When orthorhombic PaNbO5 in P222_1, #17 is calculated with r²SCAN shifted to the HSE06 gap, the onset of direct absorption at 1 per μm is 4.40 eV, the calculated onset above band gap is 0.40 eV, the onset of direct absorption at 10 per μm is 4.74 eV, the direct absorption at 589 nm is 0.00 per μm and the efficiency of an ideal solar cell 0.5 μm thick by direct absorption is 0.0 %.